GGA-PBE run on EuBa2I4Br2 (P-1) finished: mass per unit volume = 3.74 g cm⁻³, formation energy with respect to competing phases = 48 meV atom⁻¹, cohesion energy = 3.40 eV per atom
r²SCAN run on W2PbO7 (I4/mmm) finished: mass per unit volume = 8.87 g cm⁻³, formation energy with respect to competing phases = 147 meV atom⁻¹, cohesion energy = 5.89 eV per atom, density of states at the Fermi level = 0.05 per eV per atom
r2SCAN+U run on MoMnO4 (P63mc) finished: mass per unit volume = 2.16 g cm⁻³, formation energy with respect to competing phases = 83 meV atom⁻¹ [experimental value: MoMnO4 (monoclinic, C2/m): density 4.05 g/cm³ (298 K)]
r2SCAN+U run on Fe2O3 (C2/c) finished: mass per unit volume = 4.83 g cm⁻³, formation energy with respect to competing phases = 59 meV atom⁻¹ [experimental value: Fe2O3 (hematite, R-3c): density 5.26 g/cm³ (specific gravity)]
r²SCAN run on LiMn3CrO8 (R3m) finished: mass per unit volume = 4.38 g cm⁻³, formation energy with respect to competing phases = 33 meV atom⁻¹, cohesion energy = 5.02 eV per atom
r2SCAN+rVV10 run on RbCoTe2 (P-1) finished: mass per unit volume = 5.18 g cm⁻³, cohesion energy = 3.20 eV per atom
r²SCAN run on SrCsI3 (Cmcm) finished: mass per unit volume = 4.11 g cm⁻³, formation energy with respect to competing phases = -18 meV atom⁻¹, cohesion energy = 3.17 eV per atom [experimental value: SrCsI3 (Cmcm): density 4.25 g/cm³ (single crystal, Eu-doped)]
r2SCAN+rVV10 run on KMnO2 (I-42d) finished: mass per unit volume = 3.69 g cm⁻³, formation energy with respect to competing phases = 112 meV atom⁻¹, cohesion energy = 4.44 eV per atom
r²SCAN run on Ti2Si2O7 (C2/m) finished: mass per unit volume = 3.62 g cm⁻³, formation energy with respect to competing phases = 42 meV atom⁻¹, cohesion energy = 6.55 eV per atom
r2SCAN+rVV10 run on Ru4FeZrGe2 (I41/amd) finished: mass per unit volume = 10.26 g cm⁻³, formation energy with respect to competing phases = 4 meV atom⁻¹, cohesion energy = 6.18 eV per atom, density of states at the Fermi level = 0.21 per eV per atom
r2SCAN+D4 run on GeH2Cl2 (Cmc21) finished: mass per unit volume = 2.19 g cm⁻³, formation energy with respect to competing phases = 24 meV atom⁻¹
r²SCAN run on Be2Nb3 (P4/mbm) finished: mass per unit volume = 6.92 g cm⁻³, formation energy with respect to competing phases = -13 meV atom⁻¹, cohesion energy = 5.53 eV per atom, density of states at the Fermi level = 0.85 per eV per atom
r²SCAN run on Mo3NaSe3 (P63/m) finished: mass per unit volume = 6.08 g cm⁻³, formation energy with respect to competing phases = -39 meV atom⁻¹, cohesion energy = 4.40 eV per atom
r²SCAN run on InPt2Ac2 (P4/mbm) finished: mass per unit volume = 11.79 g cm⁻³, formation energy with respect to competing phases = 35 meV atom⁻¹, cohesion energy = 5.26 eV per atom, density of states at the Fermi level = 0.60 per eV per atom
r²SCAN run on YMnGa (P-62m) finished: mass per unit volume = 5.74 g cm⁻³, formation energy with respect to competing phases = -9 meV atom⁻¹, cohesion energy = 3.91 eV per atom, density of states at the Fermi level = 0.42 per eV per atom
r2SCAN+rVV10 run on Lu2CI2 (R-3m) finished: mass per unit volume = 8.15 g cm⁻³, formation energy with respect to competing phases = 129 meV atom⁻¹, cohesion energy = 5.00 eV per atom
r²SCAN run on PbFCl-type LaOCl finished: mass per unit volume = 5.38 g cm⁻³, formation energy with respect to competing phases = -206 meV atom⁻¹, cohesion energy = 6.19 eV per atom [experimental value: density 5.41 g/cm³]
r²SCAN run on W3CP (Cmcm) finished: mass per unit volume = 15.41 g cm⁻³, formation energy with respect to competing phases = 271 meV atom⁻¹, cohesion energy = 6.95 eV per atom, density of states at the Fermi level = 0.53 per eV per atom
r²SCAN run on AlTi3C2 (P63/mmc) finished: mass per unit volume = 4.25 g cm⁻³, formation energy with respect to competing phases = -15 meV atom⁻¹, cohesion energy = 6.36 eV per atom, density of states at the Fermi level = 0.28 per eV per atom [experimental value: density 4.2 g/cm³ (312 MAX phase)]
r2SCAN+rVV10 run on Mn4P2S (I-4m2) finished: mass per unit volume = 3.94 g cm⁻³, formation energy with respect to competing phases = 69 meV atom⁻¹, cohesion energy = 4.10 eV per atom
r²SCAN run on Rh2KGe2 (I4/mmm) finished: mass per unit volume = 6.42 g cm⁻³, formation energy with respect to competing phases = 10 meV atom⁻¹, cohesion energy = 4.39 eV per atom, density of states at the Fermi level = 0.36 per eV per atom
GGA-PBE run on ZrPtGa (Pnma) finished: mass per unit volume = 11.02 g cm⁻³, formation energy with respect to competing phases = 50 meV atom⁻¹, cohesion energy = 5.72 eV per atom, density of states at the Fermi level = 0.66 per eV per atom
r²SCAN run on ScF3 (Fd-3m) finished: mass per unit volume = 2.11 g cm⁻³, cohesion energy = 5.90 eV per atom [experimental value: ScF3 (Pm-3m): cohesive energy 5.86 eV per atom (heats of formation); ScF3 (rhombohedral): density 2.5 g/cm³]
r2SCAN+rVV10 run on Cs2LuIO6 (Fm-3m) finished: mass per unit volume = 7.42 g cm⁻³, cohesion energy = 4.23 eV per atom
r²SCAN run on Mg2SiS4 (I-42m) finished: mass per unit volume = 2.08 g cm⁻³, formation energy with respect to competing phases = 53 meV atom⁻¹, cohesion energy = 4.12 eV per atom
r²SCAN run on OsLiO2F2 (I41md) finished: mass per unit volume = 7.04 g cm⁻³, formation energy with respect to competing phases = -25 meV atom⁻¹, cohesion energy = 4.87 eV per atom
r2SCAN+U run on Fe11NaO16 (P2/m) finished: mass per unit volume = 4.94 g cm⁻³, formation energy with respect to competing phases = 13 meV atom⁻¹, density of states at the Fermi level = 0.10 per eV per atom
r2SCAN+rVV10 run on HgAgSbSe4 (I-4) finished: mass per unit volume = 6.48 g cm⁻³, cohesion energy = 2.65 eV per atom
optB88-vdW run on As2Se2S (Cmc21) finished: mass per unit volume = 4.19 g cm⁻³
r²SCAN run on Fe4Li2S7 (P1) finished: mass per unit volume = 2.88 g cm⁻³, cohesion energy = 3.99 eV per atom
r2SCAN+U run on CrScF6 (P21/c) finished: mass per unit volume = 3.18 g cm⁻³, formation energy with respect to competing phases = -2 meV atom⁻¹
r²SCAN run on URb2PoO6 (Fm-3m) finished: mass per unit volume = 7.27 g cm⁻³, formation energy with respect to competing phases = 3 meV atom⁻¹, cohesion energy = 4.93 eV per atom